interstitial carbon near the interfaces of SiO2 on the polar basal faces of 4H-SiC (2.4 Å into the 4H-SiC from interface 2, the C face, (000-1), of 4H-SiC against SiO2, bonded to 2 C at charge +2, bonded to 2 C + 2 Si at charge -2) was studied in HSE06 (remark: one site in one model; this method missed its lab check), where its transition level above valence band of amorphous SiO2 (+1/0) equals 3.73 eV, its transition level below conduction band of amorphous SiO2 (+1/0) equals 3.74 eV, its transition level above valence band of 4H-SiC (0/-1) equals 2.83 eV, its transition level below conduction band of 4H-SiC (0/-1) equals 0.31 eV, its transition level above valence band of amorphous SiO2 (0/-1) equals 5.21 eV and its transition level below conduction band of amorphous SiO2 (0/-1) equals 2.26 eV.